DFT results

Compound, Case, Functional, Remark, Result
(101) surface of α-cristobalite SiO2 with 4.9 Si–H bonds per nm², "reaction HfCl4 → HfCl3* + Cl* (opening one of the surface's Si-O bonds), A = 1.63 nm², P = 10 Pa", transition-state theory on optB88-vdW//r2SCAN+rVV10, "r2SCAN+rVV10 missed its lab check on sticking probabilities; the product can fall back, so it assumes a further step that takes 1 s; with estimated vibrations", "log10 of the net rate per site in s⁻¹, ignoring competing reactions (150 °C) -21.0; log10 of the net rate per site in s⁻¹, ignoring competing reactions (250 °C) -19.6; log10 of the net rate per site in s⁻¹, ignoring competing reactions (350 °C) -18.7; log10 of the net rate per site in s⁻¹, ignoring competing reactions (450 °C) -18.0"
bare tungsten(110), "reaction MoCl5 → MoCl4* + Cl* at a full inhibitor layer of 3-hexyne (bound by hexyne → C6H9* + ½ H2; 3.4 per nm²), A = 1.48 nm², P = 10 Pa", transition-state theory on optB88-vdW//r2SCAN+rVV10, "not checked against measurements; each molecule is taken to wait as the bound ion; from a constrained structure, not a true saddle; the adsorbed precursor is ionized, so this holds only at about one per cell; the inhibitors move aside, over an unknown barrier; the product can fall back, so it assumes a further step that takes 1 s; the top may be a constrained point on the way into the layer; with estimated vibrations", "log10 of the net rate per site in s⁻¹, ignoring competing reactions (250 °C) -17.8; log10 of the net rate per site in s⁻¹, ignoring competing reactions (400 °C) -16.7; log10 of the net rate per site in s⁻¹, ignoring competing reactions (550 °C) -16.1"
amorphous Si3N4 with 4.3×10¹⁴ cm⁻² NH2 and 4.3×10¹⁴ cm⁻² NH, "reaction [C5H7O2]* + Hf(NO3)4 → NO3* + [C5H7O2]Hf(NO3)3 at a full inhibitor layer of acetylacetone (enol) (bound by Hacac + NH2* → C5H7O2* + NH3; 3.4 per nm²), less one molecule per cell,, A = 1.16 nm², P = 10 Pa", transition-state theory on r2SCAN+rVV10, "not checked against measurements; from a constrained structure, not a true saddle; its edge-sharing tetrahedra may be unusually reactive; one patch of a glass that a learned potential made; the separated products may be too high; the slab has a lower form; with estimated vibrations", "log10 of the net rate per site in s⁻¹, ignoring competing reactions (150 °C) -19.5; log10 of the net rate per site in s⁻¹, ignoring competing reactions (250 °C) -14.0; log10 of the net rate per site in s⁻¹, ignoring competing reactions (350 °C) -12.3"
non-crystalline Al2O3 with 7.2 surface OH groups per square nanometer, "reaction Mo(CO)6 → Mo(CO)5* + CO at a full inhibitor layer of bis(dimethylamino)dimethylsilane (bound by SiMe2(NMe2)2 + H* → SiC4H12N* + C2H7N; 1.8 per nm²), less one molecule per cell,, A = 1.11 nm², P = 10 Pa", transition-state theory on HSE06-D3(BJ)//r2SCAN+rVV10, not checked against measurements; an unconfirmed saddle; one patch of a glass that a learned potential made; the slab has a lower form; with estimated vibrations, "log10 of the net rate per site in s⁻¹, ignoring competing reactions (150 °C) -4.8; log10 of the net rate per site in s⁻¹, ignoring competing reactions (250 °C) -4.0; log10 of the net rate per site in s⁻¹, ignoring competing reactions (350 °C) -3.4"
bare ruthenium(0001), "reaction [C2H5O]* + HfCl4 → Cl* + [C2H5O]HfCl3* at a full inhibitor layer of ethanol (bound by EtOH → C2H5O* + ½ H2; 5.7 per nm²), less one molecule per cell,, A = 1.57 nm², P = 10 Pa", transition-state theory on r2SCAN+rVV10, not checked against measurements; an unconfirmed saddle; the separated products may be too high; with estimated vibrations, "log10 of the net rate per site in s⁻¹, ignoring competing reactions (150 °C) 4.2; log10 of the net rate per site in s⁻¹, ignoring competing reactions (250 °C) 4.1; log10 of the net rate per site in s⁻¹, ignoring competing reactions (350 °C) 4.0"